PBEsol predicts that tetragonal AgIn3 (space group No. 123) (remark: doubtful: it includes the strain energy of another functional's geometry) has a ΔH_f of 0.0 eV atom⁻¹. PET-OMat-S (machine-learned potential) predicts that Fe2CoMn (space group P4/mmm) has a ΔH_f of 0.0 eV atom⁻¹. PBE predicts that cubic SrScZnTaO6 (space group No. 216) has a ΔH_f of -2.4 eV atom⁻¹. PBE gives cubic RbSbP2 (space group No. 227) a ΔH_f of 0.5 eV atom⁻¹. PBEsol predicts that Bi2MnAlO6 (space group R3) has a ΔH_f of -1.8 eV atom⁻¹. LDA gives trigonal GeBiGa3Te7 (space group No. 156) (remark: doubtful: it includes the strain energy of another functional's geometry) a ΔH_f of -0.1 eV atom⁻¹. rev-vdW-DF2 gives monoclinic BaSn3O4 (space group No. 8) a ΔH_f of -1.7 eV atom⁻¹. r²SCAN gives Al4P3As (space group Cm) (remark: doubtful: it includes the strain energy of another functional's geometry) a ΔH_f of -0.7 eV atom⁻¹. PET-MAD-S 1.6 (machine-learned potential) gives B3As2Sb (space group Cm) a ΔH_f of 0.1 eV atom⁻¹. PBE gives monoclinic MnFeB2 (space group No. 11) (remark: doubtful: it includes the strain energy of another functional's geometry) a ΔH_f of -0.4 eV atom⁻¹. PBE predicts that tetragonal InGaAsSb (space group No. 119) has a ΔH_f of -0.2 eV atom⁻¹. MACE-MPA-0 (machine-learned potential) predicts that monoclinic K6TaNbO16 (space group No. 5) has a ΔH_f of -1.6 eV atom⁻¹.